Q: What does r²SCAN+SOC give for the (10$\bar{1}$0) surface plane of La-Ru-In compound LaRuIn (P$\bar{6}$2m, No. 189) (12.9 Å slab)?
A: The mean density of states in a window of roughly ±0.2 eV centred on E$_{F}$ is 0.541 states/eV per atom.

Q: What does HSE06 hybrid DFT give for the Ag-Zn-Ga compound AgZn$_{2}$Ga (R3m, No. 160)?
A: The mean density of states in a window of roughly ±0.2 eV centred on E$_{F}$ is 0.247 states/eV per atom and the ⟨v$_{F}$⟩ is 10.92 10⁵ m/s.

Q: What does HSE06 hybrid DFT give for a (10$\bar{1}$1) thin film of Zn-Al compound Zn$_{4}$Al (roughly 10 Å in thickness, a {733} face of the cubic parent, outermost zinc substituted with cadmium)?
A: The mean density of states in a window of roughly ±0.2 eV centred on E$_{F}$ is 0.229 states/eV per atom.

Task: estimate the r2SCAN meta-GGA result for the (110) surface plane of Hf$_{2}$InB$_{2}$ (hafnium indium boride) (Cmmm, No. 65) (12.1 Å slab).
Answer: mean density of states in a window of roughly ±0.2 eV centred on E$_{F}$ 0.342 states/eV per atom

Q: What does r²SCAN+SOC give for the (10$\bar{1}$0) surface plane of La-Rh-In compound La$_{3}$Rh$_{2}$In$_{3}$ (P$\bar{6}$2m, No. 189) (19.8 Å slab)?
A: The mean density of states in a window of roughly ±0.2 eV centred on E$_{F}$ is 0.635 states/eV per atom.

Q: What does HSE06 hybrid DFT give for the (11$\bar{2}$0) surface plane of PdPt$_{2}$NiGe$_{2}$ (palladium platinum nickel germanide) (P3m1, No. 156) (4.0 Å slab)?
A: The mean density of states in a window of roughly ±0.2 eV centred on E$_{F}$ is 0.266 states/eV per atom.

Task: estimate the DFT (PBEsol) result for the (11$\bar{2}$0) surface plane of Ru-Pt-Ni compound Ru$_{2}$PtNi (R3m, No. 160) (4.0 Å slab).
Answer: mean density of states in a window of roughly ±0.2 eV centred on E$_{F}$ 1.573 states/eV per atom

Q: What does DFT-LDA give for the (010) surface of TaMn2B4 (Immm) (7.8 Å film)?
A: The mean density of states in a window of roughly ±0.2 eV centred on E$_{F}$ is 0.543 states/eV per atom, the spin polarization ratio near the Fermi energy is -8.87 % and the highest spin magnetic moment among all atomic sites is 2.401 μ_B.

Task: estimate the HSE06 hybrid DFT result for the Sc-W compound ScW (P4/nmm, No. 129).
Answer: mean density of states in a window of roughly ±0.2 eV centred on E$_{F}$ 0.586 states/eV per atom and ⟨v$_{F}$⟩ 3.874 10⁵ m/s

Task: estimate the v2-sregTM result for Mg2Pt4Pd2B (I4/mmm).
Answer: mean density of states in a window of roughly ±0.2 eV centred on E$_{F}$ 0.490 states/eV per atom

Task: estimate the DFT-LDA result for the (110) surface plane of rock salt plutonium monotelluride (8.7 Å slab).
Answer: mean density of states in a window of roughly ±0.2 eV centred on E$_{F}$ 4.655 states/eV per atom, spin polarization ratio near the Fermi energy 94.16 % and highest spin magnetic moment among all atomic sites 5.351 μ_B

Task: estimate the HSE06 hybrid DFT result for the (100) surface of BaPdSn3 (I4mm) (7.3 Å film).
Answer: mean density of states in a window of roughly ±0.2 eV centred on E$_{F}$ 0.365 states/eV per atom